Computed values

NpGe2 (space group C2/c, #15) / r2SCAN / ΔEf: -0.5 eV per atom
InRhU (space group P-62m, #189) / r2SCAN / ΔEf: -0.5 eV per atom
manganese distannide (space group I4/mcm, #140) / r2SCAN+rVV10 / ΔEf: 0.0 eV per atom [experiment: formation enthalpy -27.4 kJ/mol, or -0.0947 eV/atom (tetragonal, 298 K)]
CuPa2 (space group R-3m, #166) / optB86b-vdW / ΔEf: 0.2 eV per atom
InAuPdGd (space group P4/nmm, #129) / r2SCAN / ΔEf: -0.8 eV per atom
K3(CO3)F (space group R-3c) / r2SCAN / ΔEf: -2.2 eV per atom
Hf5Sc2O13 (space group P1, #1) / PBE / ΔEf: -3.4 eV per atom
LiMgH3 (space group R-3) / r2SCAN / ΔEf: -0.3 eV per atom
MgFeF6 (space group P-1) / r2SCAN+U / ΔEf: -2.7 eV per atom
VFeCs2F6 (space group C2, #5) / r2SCAN+U / ΔEf: -2.9 eV per atom
Cs2AgScCl6 (space group Fm-3m) / PBE / ΔEf: -1.8 eV per atom
TaKS3 (space group Cmc21, #36) / HSEsol / ΔEf: -1.2 eV per atom
Mn2RaN2 (space group I4/mmm, #139) / r2SCAN / ΔEf: -0.6 eV per atom
SnP7 (space group P-3, #147) / r2SCAN / ΔEf: 0.0 eV per atom
ordered BiSbTe1.5Se1.5 (space group R-3m, #166) / r2SCAN+D4 / ΔEf: -0.3 eV per atom
CdLiI3 (space group R3m, #160) / r2SCAN+rVV10 / ΔEf: -0.9 eV per atom